Formula	Space group	Case	Method	Remark	Result	experiment
ZrCoNiSi2	I-4m2	-	HISS	-	electronic DOS in a window of about ±0.2 eV centered on the Fermi energy 0.225 states/eV per atom; electron spin polarization in an energy window around EF 15.95 %; GH 109.0 GPa; VRH Young's modulus 271.2 GPa; C11 300.9 GPa; C12 102.0 GPa	-
strontium gallium antimonide SrGaSb	P3m1	-	r2SCAN	without LO-TO splitting	ω_max(Γ) 172 cm⁻¹	-
gadolinium tin nitride GdSnN	P4/nmm	under an applied pressure of 0.5 GPa	PBEsol	-	relative change in volume ΔV/V0 -1.031 %	-
Ba2OP2Sr2	I4/mmm	ε_biax = +1% in the (001) plane	evGW0@r2SCAN	-	calculated min. direct gap 1.477 eV	-
B3PAsSb	Cm	-	B3LYP	-	calculated VBM–CBM gap 1.98 eV	-
K2O5SSe	P1	-	HSE06	-	calculated min. direct gap 5.461 eV	-
Fe3Pb intermetallic	P6_3/mmc	-	MS-B86bl	-	magnetization M 1.92 Bohr magnetons per atom	-
In6Si5	R-3c	-	r2SCAN	without LO-TO splitting	ω_max(Γ) 416 cm⁻¹	-
ScCo2Ag intermetallic	P4/mmm	-	PBEsol	-	volume 13.8 A^3/atom	-
Cd3ZnSe4	P3m1	-	LDA	-	calculated min. direct gap 0.460 eV	-
Mn5Fe3	R32	-	LAK	-	magnetization M 3.21 Bohr magnetons per atom	-
ordered CdBeS1.5Se0.5	R3m	-	r2SCAN+rVV10	-	volume 20.1 A^3/atom	-
ZrHf3CN3	Amm2	-	PBEsol	-	volume 11.7 A^3/atom	-
SnSi7	R3m	-	PET-MAD-S 1.6 (machine-learned potential)	-	volume 21.8 A^3/atom	-
Pd5Pb intermetallic	C2/m	-	HSE06	-	formation enthalpy -0.35 eV atom⁻¹	-
OSe3Sr4	P4/mmm	-	r2SCAN	-	conduction-band effective mass 0.45 m0	-
cesium copper oxide CsCu3O2	P-3m1	-	r2SCAN	-	formation enthalpy -0.84 eV atom⁻¹	-
S4Se2Sn2Zr	P3m1	+1.5% uniaxial strain parallel to [11-20]	r2SCAN+D3(BJ)	without LO-TO splitting	ω_max(Γ) 345 cm⁻¹	-
Cd3HgZn2Te6	P3m1	at 0.5 GPa	PBEsol	-	softest optical mode frequency at q = 0 (negative if unstable) 16.84 cm⁻¹	-
Ga5AlP3Sb3	P3m1	-	PBEsol	-	formation enthalpy -0.22 eV atom⁻¹	-
SrMg2CuGa intermetallic	I4mm	-	LDA	doubtful: it includes the strain energy of another functional's geometry	formation enthalpy -0.19 eV atom⁻¹	-
LiSr2CuO4	P4/mmm	-	PBEsol	doubtful: two programs disagree under PBEsol	calculated VBM–CBM gap 0.26 eV	-
HfAuCu4 intermetallic	F-43m	-	HSE06	-	volume 13.9 A^3/atom	-
SnGe6Si	P3m1	at 1.5 GPa	PBEsol	-	softest optical mode frequency at q = 0 (negative if unstable) 39.68 cm⁻¹	-
greenockite (cadmium monosulfide)	-	+1% uniaxial strain parallel to [11-20]	HSE06	-	calculated VBM–CBM gap 1.97 eV	unstrained CdS (hexagonal, P63mc): band gap = 2.42 eV
Cu2LaO2Te2Y	P4mm	-	r2SCAN	without LO-TO splitting	ω_max(Γ) 443 cm⁻¹	-
AuGeP3Si	Cm	at the lattice parameters of AgGeSiP3	PBEsol	-	calculated VBM–CBM gap 0.00 eV	-
zirconium platinum germanide ZrPtGe2	P4/nmm	-	r2SCAN+rVV10	-	volume 17.2 A^3/atom	-
Ba4BrHN2	R-3m	ε_biax = +1.5% in the (0001) plane	PBEsol	-	volume 26.0 A^3/atom	-
thortveitite-type cobalt(II) pyroarsenate	-	under an applied pressure of 15 GPa	HISS	-	highest spin magnetic moment among all atomic sites 2.700 μ_B	-
diyttrium tritelluride (Y2Te3)	R-3c	-	r2SCAN	-	volume 35.9 A^3/atom	-
manganese hafnium hydride MnHfH6	R-3m	-	r2SCAN	-	formation enthalpy -0.02 eV atom⁻¹	-